First-principles data

When anatase-type ZrO2 (temperature: 600) is calculated with Boltzmann equation in PET-MAD (on a structure that the potential relaxed and DFT didn't), the phonon MFP at 50% of cumulative κ_L at 600 K from the Boltzmann transport equation with an MLIP is 3.8 nm. We ran Boltzmann equation in PET-MAD (on a structure that the potential relaxed and DFT didn't) on tetragonal SrLaAlO4 (space group I4mm, no. 107) (temperature: 600) and found that its phonon MFP at 50% of cumulative κ_L at 600 K from the Boltzmann transport equation with an MLIP is 11.2 nm.